When Ga on the Si site (Ga_Si) in V₂Si₂O₇ in C2/m (1 in 6) is calculated with r²SCAN0 (remark: doubtful), the calculated widest gap in the density of states around EF is 1.810 eV.